First-principles data

a TiAlN2(001) [P4/mmm] [rock salt (100)]/BaTiO3(100) [P4mm] stack was studied in r2SCAN+rVV10 with HSE06 band edges (remark: this method failed a lab check: a barrier's change between two metals on one substrate), where its n-SBH equals 0.660 eV and its p-SBH equals 2.62 eV.
Within r2SCAN+rVV10 with HSE06 band edges, an Al(100) [Fm-3m]/ThOSe(001) [P4/nmm] stack (remark: this method failed a lab check: a barrier's change between two metals on one substrate) is found to have an n-SBH of -0.264 eV and a p-SBH of 1.57 eV.
Within r2SCAN+rVV10 with HSE06 band edges, a Sr(10-11) [P63/mmc]/RuAl2(001) [Fddd] stack (remark: this method failed a lab check: a barrier's change between two metals on one substrate) is found to have an n-SBH of 0.942 eV and a p-SBH of -0.348 eV.
a Rh2P(110) [Fm-3m]/CdZnTe2(100) [P-4m2] [zincblende (110)] stack was studied in r2SCAN+rVV10 with HSE06 band edges (remark: this method failed a lab check: a barrier's change between two metals on one substrate), where its n-SBH equals 0.711 eV and its p-SBH equals 0.818 eV.
Within r2SCAN+rVV10 with HSE06 band edges, a Zr(0001) [P63/mmc]/MoS2(0001) [P63/mmc] stack (remark: this method failed a lab check: a barrier's change between two metals on one substrate) is found to have an n-SBH of 0.687 eV and a p-SBH of 0.759 eV.
Fm-3m CoSi2(110) on R32 Ga7Te10(01-12) was studied in r2SCAN+rVV10 with HSE06 band edges (remark: this method failed a lab check: a barrier's change between two metals on one substrate), where its n-SBH equals 1.05 eV and its p-SBH equals 0.435 eV.
Fm-3m Cu(100) on Pm-3m LaAlO3(100) was studied in r2SCAN+rVV10 with HSE06 band edges (remark: this method failed a lab check: a barrier's change between two metals on one substrate), where its n-SBH equals 1.60 eV and its p-SBH equals 3.27 eV.
Sm/AlSb(001) was studied in r2SCAN with HSE06 band edges (remark: this method failed a lab check: a barrier's change between two contacts on one III–V crystal; this method failed a lab check: a barrier's change between two nitrides or other such compounds on Si or Ge; 4f levels left out), where its n-SBH equals 0.457 eV and its p-SBH equals 1.11 eV.
P42/mnm MoO2(101) on F-43m GaP(110) was studied in r2SCAN+rVV10 with HSE06 band edges (remark: this method failed a lab check: a barrier's change between two metals on one substrate), where its n-SBH equals 1.04 eV and its p-SBH equals 1.17 eV.
Within r2SCAN with HSE06 band edges, Fe/CdS(000-1) (remark: this method failed a lab check: a barrier's change between two contacts on one III–V crystal; this method failed a lab check: a barrier's change between two nitrides or other such compounds on Si or Ge) is found to have an n-SBH of 0.315 eV and a p-SBH of 1.85 eV.
a TiN(100) [Fm-3m]/RbTmO2(0001) [R-3m] stack was studied in r2SCAN+rVV10 with HSE06 band edges (remark: this method failed a lab check: a barrier's change between two metals on one substrate; 4f levels left out), where its n-SBH equals 4.32 eV and its p-SBH equals 0.799 eV.
a Mo2GaC(0001) [P63/mmc]/Si2N2O(110) [Cmc21] stack was studied in r2SCAN+rVV10 with HSE06 band edges (remark: this method failed a lab check: a barrier's change between two metals on one substrate), where its n-SBH equals 3.75 eV and its p-SBH equals 2.90 eV.
Within r2SCAN+rVV10 with HSE06 band edges, a Ti2AlN(0001) [P63/mmc]/ZnSe(111)B [F-43m] stack, fit 2 (remark: this method failed a lab check: a barrier's change between two metals on one substrate) is found to have an n-SBH of 0.800 eV and a p-SBH of 1.54 eV.
a Ta(110) [Im-3m]/BN(0001) [P63/mmc] stack was studied in r2SCAN+rVV10 with HSE06 band edges (remark: this method failed a lab check: a barrier's change between two metals on one substrate), where its n-SBH equals 2.37 eV and its p-SBH equals 3.14 eV.
Within r2SCAN+rVV10 with HSE06 band edges, a CrO2(110) [P42/mnm]/CaSe(100) [Fm-3m] stack, fit 2 (remark: this method failed a lab check: a barrier's change between two metals on one substrate) is found to have an n-SBH of 2.44 eV and a p-SBH of 0.409 eV.
Fm-3m Cu(110) on P42/mnm TiO2(110), fit 2 was studied in r2SCAN+rVV10 with HSE06 band edges (remark: this method failed a lab check: a barrier's change between two metals on one substrate), where its n-SBH equals 0.437 eV and its p-SBH equals 2.94 eV.
a Pd(100) [Fm-3m]/ZnAl2O4(110) [Fd-3m] stack was studied in r2SCAN+rVV10 with HSE06 band edges (remark: this method failed a lab check: a barrier's change between two metals on one substrate), where its n-SBH equals 2.77 eV and its p-SBH equals 3.27 eV.
V(110) on ZrO2(−111) (baddeleyite structure) was studied in r2SCAN+rVV10 with HSE06 band edges, where its n-SBH equals 1.31 eV.
a V2B3(010) [Cmcm]/TiO2(100) [P42/mnm] stack was studied in r2SCAN+rVV10 with HSE06 band edges (remark: this method failed a lab check: a barrier's change between two metals on one substrate), where its n-SBH equals 0.480 eV and its p-SBH equals 2.90 eV.
a TiN(100) [Fm-3m]/RuGe(100) [P213] stack was studied in r2SCAN+rVV10 with HSE06 band edges (remark: this method failed a lab check: a barrier's change between two metals on one substrate), where its n-SBH equals 0.355 eV and its p-SBH equals 0.195 eV.
Within r2SCAN with HSE06 band edges, Fe/AlGaAs2(110) (remark: this method failed a lab check: a barrier's change between two contacts on one III–V crystal; this method failed a lab check: a barrier's change between two nitrides or other such compounds on Si or Ge) is found to have an n-SBH of 0.633 eV and a p-SBH of 1.11 eV.
Within r2SCAN with HSE06 band edges, Yb on InGaP2(001) (remark: this method failed a lab check: a barrier's change between two contacts on one III–V crystal; this method failed a lab check: a barrier's change between two nitrides or other such compounds on Si or Ge) is found to have an n-SBH of 0.291 eV and a p-SBH of 1.44 eV.
Within r2SCAN+rVV10 with HSE06 band edges, a MoP(10-10) [P-6m2]/HfZrO4(001) [P21] [ferroelectric hafnia (100)] stack (remark: this method failed a lab check: a barrier's change between two metals on one substrate) is found to have an n-SBH of 1.59 eV and a p-SBH of 4.13 eV.
Within r2SCAN+rVV10 with HSE06 band edges, a Nb2Se3(10-1) [P21/m]/Bi12GeO20(100) [I23] stack (remark: this method failed a lab check: a barrier's change between two metals on one substrate) is found to have an n-SBH of 0.813 eV and a p-SBH of 2.56 eV.
a RuB2(001) [Pmmn]/NbO2(100) [I41/a] stack was studied in r2SCAN+rVV10 with HSE06 band edges (remark: this method failed a lab check: a barrier's change between two metals on one substrate), where its n-SBH equals 0.444 eV and its p-SBH equals 1.07 eV.
Sb/BeTe(110) was studied in r2SCAN with HSE06 band edges (remark: this method failed a lab check: a barrier's change between two contacts on one III–V crystal; this method failed a lab check: a barrier's change between two nitrides or other such compounds on Si or Ge), where its n-SBH equals 1.73 eV and its p-SBH equals 0.677 eV.
Cu(001)/NaCl(001) was studied in r2SCAN+rVV10 with HSE06 band edges, where its n-SBH equals 2.82 eV.
Within r2SCAN+rVV10 with HSE06 band edges, a NiAl(111) [Pm-3m]/RbLuO2(0001) [R-3m] stack (remark: this method failed a lab check: a barrier's change between two metals on one substrate) is found to have an n-SBH of 4.42 eV and a p-SBH of 0.751 eV.
Within r2SCAN+rVV10 with HSE06 band edges, a ZrPtGe(100) [Pnma]/LiZnP(110) [F-43m] stack (remark: this method failed a lab check: a barrier's change between two metals on one substrate) is found to have an n-SBH of 0.954 eV and a p-SBH of 0.898 eV.
Within r2SCAN+rVV10 with HSE06 band edges, Cr(110)/Ca-terminated CaZrO3(010) is found to have an n-SBH of 1.55 eV.
Within r2SCAN+rVV10 with HSE06 band edges, a TaB2(10-11) [P6/mmm]/HfO2(100) [P42/nmc] stack (remark: this method failed a lab check: a barrier's change between two metals on one substrate) is found to have an n-SBH of 2.14 eV and a p-SBH of 4.17 eV.
Fm-3m Au(100) on Fd-3m ZnGa2O4(100) was studied in r2SCAN+rVV10 with HSE06 band edges (remark: this method failed a lab check: a barrier's change between two metals on one substrate), where its n-SBH equals 0.419 eV and its p-SBH equals 4.00 eV.